Simulation summary

N$_2$H$_4$ on unpassivated, bare Pt(111) (molecular adsorbate, areal density 0.94 nm⁻²) was studied in r²SCAN+rVV10, where its min. d(N–Pt), adsorbate N to surface Pt equals 2.08 Å, its largest adsorption-induced change in N-H bond length equals 0.011 Å and its largest Δr(N–N) upon adsorption equals -0.001 Å.